Calculated properties

DFT-PBEsol run on NiCu5 (C2/m), (010) surface, 15.1 Å film (remark: doubtful) finished: mean density of states in a window of roughly ±0.2 eV centred on EF = 0.447 states/eV per atom
DFT-r2SCAN run on Pb2 Se1 Te1 (P1), neutral point defect Pb_Se (site 2 of 3), 24-atom simulation cell (remark: doubtful: the moment doesn't fit the electron count, so bands are partly filled on this k-mesh) finished: net magnetic moment of the simulation cell (spin only) = 1.477 μ_B, largest local spin magnetic moment μ_spin = 0.263 μ_B
PBE+D3(BJ) run on WHfS2Te2 (P-6m2), Bi substituting for Te, 1 in 8 finished: mean density of states in a window of roughly ±0.4 eV centred on EF = 0.475 states/eV per atom
DFT (LDA) run on HgS (P63mc), (10-10) surface, 10.8 Å film (remark: doubtful: it includes the strain energy of another functional's geometry) finished: surface energy σ = 0.55 J m-2
DFT-PBEsol run on S1 Se1 Sn2, ultrathin sheet finished: a-axis lattice constant = 4.126 Å, unit cell dimension b = 4.235 Å, mean nearest-neighbour (NN) spacing = 2.627 Å, z_max − z_min of the atomic positions = 2.767 Å, average bond length from Sn to its 3 closest atoms = 2.749 Å
PET-OMAD-S+D3(BJ) (machine-learned potential) run on Ge1 Te4 Zr1 (Cmc2₁), point defect Bi_Te (site 1 of 4), site fraction 1/24 finished: substitutional energy = 0.74 eV
DFT-PBEsol run on Ca1 O6 Sr1 Ti2 (Fm3̄m) finished: ΔEf = -3.25 eV atom⁻¹
WC run on Co2 Mn1 (P3̄m1), (0001) surface plane, 11.8-Å-thick slab (remark: doubtful) finished: mean density of states in a window of roughly ±0.2 eV centred on EF = 1.581 states/eV per atom
DFT-PBEsol run on rutile NiF₂ (P4₂/mnm), (001) surface plane, 6.1-Å-thick slab (remark: doubtful) finished: surface energy σ = 0.86 J m-2
DFT-PBEsol run on Nb2 O8 Sc1 Y1 (P2) finished: a-axis lattice constant = 5.007 Å, unit cell dimension b = 5.401 Å, cell length c = 5.154 Å, calculated density = 5.356 g/cm3, mean nearest-neighbour (NN) spacing = 1.951 Å, ∠(a, c) of the conventional cell = 95.19 degrees
RPBE run on alpha-LiAlO₂ (R3̄m), neutral point defect Vac_Al, 64-atom cell, μi = μi(pure element) (remark: doubtful: it includes the strain energy of another functional's geometry) finished: formation enthalpy = 11.03 eV
DFT (LDA) run on Mo1 S6 W2, neutral point defect W_S (next to 3 W) in a sheet, 27-atom simulation cell finished: z_max − z_min of the atomic positions = 3.420 Å, mean outward NN displacement Δr around the defect = 0.035 Å, max. displacement of host atoms = 0.134 Å
LAK run on Co1 Ge2 Ni2 Pd1 Si2 (Pm) (remark: doubtful: it includes the strain energy of another functional's geometry) finished: ΔEf = -0.17 eV atom⁻¹
rSCAN run on As4 Fe1 Ni1 (R3̄m) finished: mean density of states in a window of roughly ±0.2 eV centred on EF = 0.515 states/eV per atom
WC run on PdAu (R-3m), Hg substituting for Au, 1 in 16 finished: mean density of states in a window of roughly ±0.4 eV centred on EF = 0.599 states/eV per atom
DFT-PBE run on Cd1 Te2 Zn1 (P4̄m2), point defect In_Zn, biaxial ε∥ = -2% on (001), 25% In finished: calculated largest energy gap near the Fermi level = 0.343 eV, calculated energy gap between occupied and unoccupied states = 0.000 eV